Computed values

formula, case, method, remark, "site-averaged Ga 2p CLS (5 Ga sites, site BE minus mean Ga BE in the defect-free film) [eV]", lower end of the range of Ga 2p binding-energy shifts ΔEb at 5 Ga sites (zero at the Ga mean of the film without defects) [eV], "highest Ga 2p core-level shift among 5 Ga sites, relative to the mean Ga 2p binding energy of the defect-free film [eV]"
amorphous phase of InGaZnO4 (3 K/ps quench), nearest metal to an H on metal at an O vacancy holding two H (charge +2), r2SCAN ΔSCF, "not checked against measurements; a learned potential made the glass; without the cell's charged background, about 0.2 eV higher per unit of positive charge; some sites include a lasting rearrangement of the glass", 0.22, -0.05, 0.45